Simulation summary

crystal  symmetry  case  theory  remark  surface energy [J/m²]
Mo4Nb5Ru  P4/mmm  (1 1 0)-oriented surface, film thickness 9.0 Å  HSE  doubtful: it includes the strain energy of another functional's geometry  2.86
RhNbO4  P2/c  (001) surface, 5.1 Å film  MACE-MPA-0 (machine-learned potential)  -  0.90
BeS4Zn3  I-42m  (1 0 0)-oriented surface, film thickness 10.5 Å  DFT-LDA  doubtful: it includes the strain energy of another functional's geometry  1.71
Rh8Sb2Zr  Immm  (0 0 1)-oriented surface, film thickness 6.1 Å  SG4  doubtful: it includes the strain energy of another functional's geometry  2.05
Al2Pt3  P63/mmc  (0001)-oriented surface, film thickness 19.4 Å  HSE12  doubtful: it includes the strain energy of another functional's geometry  1.18
LiSe2TlZn  C2/m  (1 1 0)-oriented surface, film thickness 11.6 Å  HSE  -  0.40
TiVCoAl  F-43m  (110) surface, 10.5 Å film  GGA-PBEsol  -  2.38
Ba2HN  P-3m1  (11-20)-oriented surface, film thickness 3.9 Å  WC  doubtful: it includes the strain energy of another functional's geometry  0.35